DFT results

the reaction Rh(acac)(cod)* → Rh(cod)* + acac* on Rh(111) precovered with 5.7 NH per nm² (1.57 nm² cell, acac: acetylacetonate, cod: 1,5-cyclooctadiene) was studied in optB88-vdW//rev-vdW-DF2 (remark: the same calculation in rev-vdW-DF2 missed its lab check on clean surfaces' barriers; any barrier to entering the layer is left out), where its saddle-point energy with respect to the gaseous reactant equals -0.31 eV. the reaction Ti(CH3)2Cp2* → Ti(CH2)(CH3)Cp2* + H* on Si-terminated C54-TiSi2(111) precovered with 2.8 (Cp) per nm² (1.82 nm² cell) was studied in optB88-vdW//rev-vdW-DF2 (remark: the same calculation in rev-vdW-DF2 missed its lab check on clean surfaces' barriers; the layer rearranges into a higher form than its reference, and a lower one may exist; any barrier to entering the layer is left out), where its saddle-point energy with respect to the gaseous reactant equals 0.11 eV. Within RPBE//rev-vdW-DF2, NH3* dissociation to NH2* + H* on CH2CHCH2/Ir(111) with 1.9 CH2CHCH2 species/nm² (lateral cell area: 1.03 nm²) (remark: any barrier to entering the layer is left out) is found to have a saddle-point energy with respect to the gaseous reactant of 0.84 eV. Within rev-vdW-DF2, the reaction Si2H6* → SiH3SiH2* + H* on Si-terminated MnP-type RhSi(011) (axes b < a < c) precovered with 4.4 CH2CHCH2 per nm² (lateral cell area: 1.58 nm²) (remark: this method missed its lab check on clean surfaces' barriers; the barrier may be too high, as the path starts above the reactants' lowest state; the layer rearranges into a higher form than its reference, and a lower one may exist; the saddle is mainly another motion than the bond's breaking) is found to have a saddle-point energy with respect to the gaseous reactant of 0.75 eV. Mo((CH3)3CN)2(N(CH3)2)2* → Mo((CH3)3CN)2(CH3NCH2)(N(CH3)2)* + H* on Mo(110) with 4.6 CO/nm² preadsorbed (lateral cell area: 1.75 nm²) was studied in optB88-vdW//rev-vdW-DF2 (remark: the same calculation in rev-vdW-DF2 missed its lab check on clean surfaces' barriers; any barrier to entering the layer is left out), where its saddle-point energy with respect to the gaseous reactant equals -4.50 eV. the reaction Ni(EtCp)2* → Ni(EtCp)* + (EtCp)* on Ni/Si-terminated NiSi(111) precovered with 3.9 I per nm² (lateral cell area: 1.54 nm²) was studied in rev-vdW-DF2 (remark: this method missed its lab check on clean surfaces' barriers; the barrier may be too high, as the path starts above the reactants' lowest state; any barrier to entering the layer is left out), where its saddle-point energy with respect to the gaseous reactant equals -0.34 eV. I loss from SiI3N(CH3)2* to give SiI2N(CH3)2* and I* on the Si-terminated (210) facet of HfSi (axis convention b < c < a) was studied in optB88-vdW//rev-vdW-DF2 (remark: the same calculation in rev-vdW-DF2 missed its lab check; it probably has a faster way to split; further bonds break past the saddle), where its saddle-point energy with respect to the gaseous reactant equals -2.47 eV. Within r2SCAN+rVV10//rev-vdW-DF2, the surface reaction CH3CH2OH(ads) → CH3CHOH(ads) + H(ads) on Cp-covered Ru(0001) (1.9 Cp nm⁻²) (lateral cell area: 1.59 nm²) (remark: the same calculation in rev-vdW-DF2 missed its lab check on clean surfaces' barriers; any barrier to entering the layer is left out) is found to have a saddle-point energy with respect to the gaseous reactant of -0.13 eV. the reaction Si2H6* → SiH3SiH2* + H* on Ni-terminated δ-Ni2Si(100) (axes b < a < c) precovered with 5.7 CO per nm² (1.05 nm² cell) was studied in rev-vdW-DF2 (remark: this method missed its lab check on clean surfaces' barriers), where its saddle-point energy with respect to the gaseous reactant equals -1.37 eV and its E_TS(covered) − E_TS(clean), both relative to the gas phase equals 1.61 eV. Within RPBE//rev-vdW-DF2, the elementary step SiBrI3* → SiI3* + Br* on the Si-terminated ZrSi2(021) surface, axes c < a < b (remark: the surface itself rearranges; only an estimate, as no saddle converged) is found to have a saddle-point energy with respect to the gaseous reactant of 1.04 eV. the reaction TiCpCl3* → TiCl3* + (Cp)* on Al-terminated γ-TiAl(110) precovered with 6.6 H per nm² (lateral cell area: 1.37 nm²) was studied in RPBE//rev-vdW-DF2 (remark: counts from the reactant's rearranged layer; the top may be too high, as its layer is in a higher form than the reactant's; DFT didn't follow the whole path), where its saddle-point energy with respect to the gaseous reactant equals 0.65 eV. Within optB88-vdW//rev-vdW-DF2, the reaction Ru(dmbd)(CO)3* → Ru(CO)3* + dmbd* on Al-terminated RuAl(100) precovered with 1.2 dmbd per nm² (1.61 nm² cell, dmbd: 2,3-dimethylbutadiene) (remark: the same calculation in rev-vdW-DF2 missed its lab check on clean surfaces' barriers; any barrier to entering the layer is left out) is found to have a saddle-point energy with respect to the gaseous reactant of -0.92 eV.